Formula, Case, Method, Remark, Relative energy with respect to the ferroelectric Pca2_1 phase [meV per formula unit]
"tetragonal P42/nmc phase of ZrO2 with La (3.12% of cation sites) and Sc (3.12% of cation sites), charge-balanced by vacancies on 1.56% of the O sublattice", "fully relaxed, single Zr30LaScO63 SQS", PBEsol, the same calculation in r2SCAN+rVV10 missed its lab check, 4.8
Al/W co-doped tetragonal Hf0.5Zr0.5O2 (P42/nmc) with 6.25% Al and 3.12% W on the cation sites, "fully relaxed, single Zr15Hf14Al2WO64 SQS", r2SCAN+rVV10, "this method missed its lab check; the tetragonal cell is distorted, and is tetragonal only on average", 4.3